Computed values

r²SCAN gives ZrTaIr2 (P4/mmm) a unit cell dimension a of 2.988 angstrom and a lattice constant c of 7.527 angstrom.
PET-OMAD-S+D3(BJ) (machine-learned potential) gives SnAl2I6 (R3, no. 146) a mean atomic volume of 35.8 Å³ per atom.
HSE gives Sr2CaSnTe4 (P2/m) a unit cell dimension a of 8.023 angstrom, a cell parameter along the b axis of 4.626 angstrom, a lattice constant c of 8.034 angstrom, a density of 4.986 g/cm3, a mean NN distance of 3.248 angstrom and an average distance from Sn to its 6 nearest neighbors of 3.224 angstrom.
HSE predicts that a Cd_Ga center in GaCo4La (P-6m2, no. 187) (1 in 6) (remark: doubtful: the cells may be in different spin or electronic states, so their differences needn't come from the stated change) has a N(E) within ~0.4 eV of EF of 0.391 states/eV per atom, a spin polarisation near the Fermi level of -27.13 %, a net spin magnetization integrated over the cell of 37.07 Bohr magnetons and a highest spin magnetic moment among all atomic sites of 1.913 Bohr magnetons.